gaseous LuBr2, name: lutetium dibromide
functional: ωB97M-V//ωB97X-D3(BJ)
Lu 6s character of the excess-electron orbital in the relaxed anion: 70 %
Lu 5d character of the excess-electron orbital in the relaxed anion: 16 %
Br 4p character of the excess-electron orbital in the relaxed anion: 4 %
excess-electron MO fraction outside the free atoms' occupied AO shells (optimized anion): 9 %
√⟨r²⟩ of the excess-electron orbital at the anion's equilibrium structure: 2.3 Å

gaseous LuF3, name: lutetium trifluoride
functional: ωB97M-V//ωB97X-D3(BJ)
Lu 6s character of the excess-electron orbital in the relaxed anion: 52 %
Lu 5d character of the excess-electron orbital in the relaxed anion: 12 %
excess-electron MO fraction outside the free atoms' occupied AO shells (optimized anion): 32 %
√⟨r²⟩ of the excess-electron orbital at the anion's equilibrium structure: 2.4 Å